Computed values

crystal & system & method & remark & Fermi level above the amorphous Hf0.5Zr0.5O2 VBM at which charge states +1 and 0 have equal formation energy [eV] \\
\hline
oxygen vacancy near the a-Hf0.5Zr0.5O2/a-SiO2 interface & 1.2 Å into the amorphous Hf0.5Zr0.5O2 from interface 1 & TASK & one site in one model; a metastable level in HSE06; the same calculation in HSE06 missed its lab check & 3.44 \\